Calculated properties

Compound & System & Method & Remark & Result \\
\hline
underdense amorphous InGaZnO$_{4}$ of density 5.24 g/cm³ & Zn atom (bonded to 4 O; 3.34 Å from the defect) at an O vacancy (charge +2; the missing O was bonded to 1 In, 1 Ga and 1 Zn; nearest metals Ga at 2.4 Å, In at 2.5 Å, Zn at 2.6 Å, Ga at 2.8 Å and Zn at 3.3 Å) & LAK on r2SCAN geometries & such values missed their lab check; a learned potential made the glass & ⁶⁷Zn NQCC (C_Q) -7.4 MHz \\
R-type (parallel) bilayer GaS sliding from the AbbA BccB state to the AbbA CaaC state & under +2% biaxial strain, stacking listed bottom to top, anions in uppercase & r2SCAN+rVV10 & this method missed its lab check & shear domain wall width (Frenkel-Kontorova model) 4.21 nm \\
H$_{2}$ on Rh(111) with 1.9 hfac nm⁻² preadsorbed & 1.57 nm² cell, hfac: hexafluoroacetylacetonate & optB88-vdW//rev-vdW-DF2 & the same calculation in rev-vdW-DF2 missed its lab check on clean surfaces; it may split as it lands; the clean surface's cell may differ in width & change in adsorbate binding energy from the clean surface (positive = weakened, negative = strengthened) 0.02 eV \\
amorphous InGaZnO_x (In/Ga/Zn molar ratio 2/1/3) & Ga atom (bonded to 5 O; 2.44 Å from the defect) at an O vacancy (charge +2; the missing O was bonded to 2 Ga and 2 Zn; nearest metals Ga at 1.9 Å, Zn at 2.4 Å, Ga at 2.4 Å, Zn at 2.5 Å and Zn at 3.6 Å) & LAK on r2SCAN geometries & such values missed their lab check; a learned potential made the glass; includes a lasting rearrangement of the glass & ⁷¹Ga quadrupolar coupling constant C_Q -20.0 MHz \\